Zn2SnGeO6 in R3
functional: DFT (PBEsol)
formation energy: -1.60 eV per atom

HgZn2S2Se in P3m1
functional: DFT (PBEsol)
formation energy: -0.53 eV per atom

AlGa3O6 in R3
functional: DFT (PBEsol)
formation energy: -2.25 eV per atom

CsCl-type CoAl
functional: DFT (r2SCAN)
remark: doubtful: it includes the strain energy of another functional's geometry
formation energy: -0.57 eV per atom
experimental value: formation enthalpy = -26.4 kcal/mol (298 K)

Fe$_4$Ni in No. 69
functional: DFT (r2SCAN)
remark: doubtful: it includes the strain energy of another functional's geometry
formation energy: 0.01 eV per atom

KBiS2 in R-3m
functional: DFT (r2SCAN)
formation energy: -0.94 eV per atom

NaSnP in P63mc
functional: DFT (PBEsol)
formation energy: -0.31 eV per atom

Ga$_5$AlAs$_6$ in No. 157
functional: DFT (LDA)
formation energy: -0.35 eV per atom

Sn2Si3C5 in Cm
functional: PW91
remark: doubtful: it includes the strain energy of another functional's geometry
formation energy: 0.25 eV per atom

YCr$_3$ZnO$_8$ in No. 156
functional: PBE+U
formation energy: -2.39 eV per atom

TiZr$_3$O$_8$ in No. 21
functional: MACE-MPA-0+D3(BJ) (machine-learned potential)
formation energy: -3.42 eV per atom

PtGeSeTe in No. 123
functional: r2SCAN+SOC
formation energy: -0.06 eV per atom

InGaS$_3$ in No. 194
functional: DFT (r2SCAN)
formation energy: -0.65 eV per atom

Zr$_2$CS$_2$ in No. 139
functional: rVV10
formation energy: -0.93 eV per atom

Al$_3$AsSb$_2$ in No. 156
functional: PET-OMAD-S (machine-learned potential)
formation energy: -0.19 eV per atom

CoPtB in No. 69
functional: PET-OMat-S (machine-learned potential)
remark: doubtful: it relaxed to a cell whose proportions differ from the given one's by over 8%
formation energy: -0.02 eV per atom

NbZrN$_2$ in No. 187
functional: r2SCAN+SOC
formation energy: -1.57 eV per atom

TaZrN$_2$ in No. 187
functional: LAK
formation energy: -1.45 eV per atom

PbAl2TiO6 in P4/mmm
functional: DFT (r2SCAN)
formation energy: -2.47 eV per atom

SnZnO$_2$ in No. 12
functional: DFT (PBE)
formation energy: -1.03 eV per atom

cubic PbHfO3 in Pm-3m
functional: DFT (r2SCAN)
remark: doubtful
formation energy: -2.72 eV per atom

NdFe5P3 in Cmcm
functional: DFT (PBE)
formation energy: -0.69 eV per atom

Cr$_3$Mo$_3$CN$_5$ in No. 156
functional: AM05
remark: doubtful: it includes the strain energy of another functional's geometry
formation energy: -0.39 eV per atom

GaAlS$_3$ in No. 8
functional: DFT (PBE)
formation energy: -0.82 eV per atom